{"compound": "melt-quenched amorphous InGaZnO4 (quench rate 270 K/ps)", "system": "O atom (bonded to 1 In and 2 Ga; 2.96 Å from the defect) at an O vacancy holding one H (charge +1; as H on metal; the missing O was bonded to 2 In, 1 Ga and 1 Zn; nearest metals Ga at 1.8 Å, Zn at 2.2 Å, In at 2.6 Å, In at 2.8 Å and Ga at 3.3 Å)", "method": "HSE06 on r²SCAN geometries", "remark": "such values missed their lab check; a learned potential made the glass", "¹⁷O QCC (C_Q) [MHz]": 5.85}